r2SCAN run on NbWB3 [Cmcm], (131) surface finished: surface energy per unit area = 2.15 J/m2
Meep, on r²SCAN run on Ho6S4Zn [Cmcm, #63] finished: extinction ratio of the wire-grid polariser at a wavelength of 365 nm = 12.9 dB, transmission of the wire grid at 365 nm = 61 %
r2SCAN run on SSc2Zn [R-3m, #166] finished: magnetic moment per atom = 0.00 μB/atom
HSEsol run on In4S8Sn [R3m, #160] finished: ΔEf = -0.63 eV/atom
r2SCAN run on ScMg2Zn [F-43m] finished: mean atomic volume = 19.6 A^3/atom
r2SCAN run on GaSc2Te [P6_3/mmc, #194] finished: mean atomic volume = 23.8 A^3/atom
r2SCAN run on rocksalt AsIn [Fm-3m, #225] finished: bulk elastic modulus = 72 GPa [experimental value: bulk modulus = 40.6 GPa (6-coordinate, high-pressure phase)]
Boltzmann equation in r²SCAN run on β-GaNaO2 finished: relative coherence contribution to the lattice thermal conductivity at 300 K (r2SCAN) = 4.40 %, ratio of maximum to minimum directional lattice thermal conductivity at 300 K from the Boltzmann transport equation with the r2SCAN functional = 1.32, κ_lat along the lowest-conductivity axis (T = 300 K, BTE, r²SCAN) = 7.97 W/m-K, mean fractional phonon linewidth ⟨Γ/ω⟩ at T = 300 K from r²SCAN = 1.8 %, directionally averaged lattice thermal conductivity κL at 300 K from the r2SCAN phonon BTE = 9.40 W/m-K